{"compound": "hcp scandium", "space_group": "P6₃/mmc, hexagonal", "method": "DFT-LDA", "electronic density of states near the Fermi level (within about 0.4 eV) [states/eV per atom]": 1.653}
{"compound": "MnPb₄", "space_group": "Fmmm, orthorhombic", "system": "+2% biaxial strain in the (001) plane", "method": "SOGGA", "remark": "not the ground state; doubtful: the average over energy may be far from the value at the Fermi level itself, and can even change the other way", "electronic density of states near the Fermi level (within about 0.4 eV) [states/eV per atom]": 0.706}
{"compound": "TaMnIr₂", "space_group": "Pmmm, orthorhombic", "system": "+1.5% biaxial strain in the (001) plane", "method": "DFT-LDA", "remark": "not the ground state", "electronic density of states near the Fermi level (within about 0.4 eV) [states/eV per atom]": 0.901, "largest on-site spin moment [μB]": 1.900}
{"compound": "Ti₉Al₃C₂N", "space_group": "P3̄m1, trigonal", "method": "r²SCAN", "electronic density of states near the Fermi level (within about 0.4 eV) [states/eV per atom]": 0.769}
{"compound": "VSe₅", "space_group": "Cmcm, orthorhombic", "system": "no spin", "method": "r2SCAN-L", "remark": "doubtful", "electronic density of states near the Fermi level (within about 0.4 eV) [states/eV per atom]": 0.479}
{"compound": "V₂Ta₃W₂C₇", "space_group": "R3m, rhombohedral", "method": "SG4", "electronic density of states near the Fermi level (within about 0.4 eV) [states/eV per atom]": 0.464}
{"compound": "Hf4VSSe9", "space_group": "P3m1", "method": "r2SCAN+D3(BJ)-ATM", "electronic density of states near the Fermi level (within about 0.4 eV) [states/eV per atom]": 0.205, "spin polarization near E_F [%]": 66.40, "largest on-site spin moment [μB]": 1.492}
{"compound": "Cu₃SbSe₄", "space_group": "Pc, monoclinic", "method": "HSE", "electronic density of states near the Fermi level (within about 0.4 eV) [states/eV per atom]": 0.386}
{"compound": "RuCo₃Si₈", "space_group": "Cmmm, orthorhombic", "system": "at 12 GPa", "method": "LDA (VWN)", "electronic density of states near the Fermi level (within about 0.4 eV) [states/eV per atom]": 0.377}
{"compound": "Mg₂GdCu", "space_group": "I4/mmm, tetragonal", "system": "on the lattice of Mg2GdAg", "method": "HSE12s", "electronic density of states near the Fermi level (within about 0.4 eV) [states/eV per atom]": 0.500, "largest on-site spin moment [μB]": 7.444}
{"compound": "TaVAl₆", "space_group": "Cmmm, orthorhombic", "system": "-2% biaxial strain in the (010) plane", "method": "r²SCAN", "electronic density of states near the Fermi level (within about 0.4 eV) [states/eV per atom]": 0.191, "mean biaxial stress (tension positive) [GPa]": -7.805}
{"compound": "Sn₅Se₅S", "space_group": "Cm, monoclinic", "method": "HSE", "electronic density of states near the Fermi level (within about 0.4 eV) [states/eV per atom]": 0.310}